Computed values

Compound	Symmetry	System	Theory	Isotropic surface stress f (tensile positive) [N/m]
Li2Pd	P6/mmm	(0001) surface, ending in half a plane of Li over Pd	r2SCAN meta-GGA	1.1
YCo2Ge2	I4/mmm	(001)-oriented surface, outermost layer half a layer of Y, subsurface Ge	r2SCAN meta-GGA	0.5
CsPbPSe4	Pnma	(100)-oriented surface, outermost layer Cs, subsurface Se	r2SCAN+rVV10	0.1
umangite (Cu3Se2)	-	(001)-oriented surface, outermost layer Se, subsurface Cu	r2SCAN meta-GGA	0.4
cubic rhenium(VI) oxide	-	(100)-oriented surface, outermost layer half a layer of O, subsurface ReO2	r2SCAN meta-GGA	2.9
NbRhSi	Pnma	(210)-oriented surface, outermost layer Si, subsurface Nb	r2SCAN meta-GGA	2.8
La5Ir2O12	C2/m	(001)-oriented surface, outermost layer half a layer of Ir, subsurface 2 O	r2SCAN meta-GGA	3.4
TiBi2	Fddd	(010)-oriented surface, outermost layer Bi, subsurface Ti2Bi2	r2SCAN meta-GGA	1.7